DFT results

* Cu3Zn2 in R-3m: PET-MAD-S 1.6 (machine-learned potential) lowest optical phonon at the zone centre (negative if imaginary) 48.84 cm⁻¹
* LiAgGa2 in Fm-3m: GGA-PBE lowest optical phonon at the zone centre (negative if imaginary) 113.1 cm⁻¹
* GeSi3 in Pmn21: GFN1-xTB (tight binding) lowest optical phonon at the zone centre (negative if imaginary) 64.31 cm⁻¹
* defect chalcopyrite ZnIn2Te4, at p = 1.5 GPa: GGA-PBEsol lowest optical phonon at the zone centre (negative if imaginary) 47.83 cm⁻¹
* ZnSnN2 in P21/c: SevenNet-l3i5 (machine-learned potential) lowest optical phonon at the zone centre (negative if imaginary) 74.43 cm⁻¹
* K3NbO8 in I-42m: GGA-PBE lowest optical phonon at the zone centre (negative if imaginary) 31.01 cm⁻¹, mean electronic relative permittivity 2.681, long-wavelength refractive index (mean over directions) 1.637, birefringence (extraordinary less ordinary index) -0.007
* InGaN2 in P3m1, +1% biaxial strain in the (10-10) plane: GGA-PBEsol lowest optical phonon at the zone centre (negative if imaginary) 104.1 cm⁻¹
* InAlO3 in R3m, -0.8% uniaxial strain along [0001]: GGA-PBE lowest optical phonon at the zone centre (negative if imaginary) 178.4 cm⁻¹
* YSc3InN5 in Cm: PET-OMAD-S (machine-learned potential) lowest optical phonon at the zone centre (negative if imaginary) 114.5 cm⁻¹
* Pd3Cd7 in Im-3m: PET-OMat-S (machine-learned potential) lowest optical phonon at the zone centre (negative if imaginary) -28.97 cm⁻¹
* SrMgF4 in R-3m: GGA-PBEsol lowest optical phonon at the zone centre (negative if imaginary) -105.8 cm⁻¹, mean electronic relative permittivity 2.274, long-wavelength refractive index (mean over directions) 1.508, birefringence (extraordinary less ordinary index) 0.007
* Ge3Si in P3m1, +1.2% (0001) biaxial strain: Tersoff (force field) lowest optical phonon at the zone centre (negative if imaginary) 78.28 cm⁻¹
* Hg4SSeTe2 in P3m1: GGA-PBE lowest optical phonon at the zone centre (negative if imaginary) 14.95 cm⁻¹
* As in Cmce, -1.5% uniaxial strain along [001]: PBE+D3(BJ) lowest optical phonon at the zone centre (negative if imaginary) -28.45 cm⁻¹
* ScHfSi in P63/mmc: WC lowest optical phonon at the zone centre (negative if imaginary) 102.3 cm⁻¹
* CsW2S6 in Fd-3m: PET-OMAD-S (machine-learned potential) lowest optical phonon at the zone centre (negative if imaginary) -155.9 cm⁻¹
* wurtzite InAs in P63mc, -0.5% (0001) biaxial strain: GFN1-xTB (tight binding) lowest optical phonon at the zone centre (negative if imaginary) 11.33 cm⁻¹
* Hf4S7Se in P3m1: PET-MAD-S 1.6+D3(BJ) (machine-learned potential) lowest optical phonon at the zone centre (negative if imaginary) 14.41 cm⁻¹
* AgO in P42/mmc, +1.5% (001) biaxial strain: PET-OMat-S (machine-learned potential) lowest optical phonon at the zone centre (negative if imaginary) 107.1 cm⁻¹
* GaSBr, two-dimensional (2D) nanosheet: r²SCAN lowest optical phonon at the zone centre (negative if imaginary) 51.84 cm⁻¹
* SnGeSe2 in Pm: GGA-PBEsol lowest optical phonon at the zone centre (negative if imaginary) 51.53 cm⁻¹
* L12 ScIn3, -1.2% axial strain in the [111] direction: PET-OMat-S (machine-learned potential) lowest optical phonon at the zone centre (negative if imaginary) 84.14 cm⁻¹
* Ga2AlSb3 in Imm2, +3% axial strain in the [100] direction: GGA-PBE lowest optical phonon at the zone centre (negative if imaginary) 55.67 cm⁻¹
* CdMnS2 in Cm: GGA-PBEsol lowest optical phonon at the zone centre (negative if imaginary) 45.34 cm⁻¹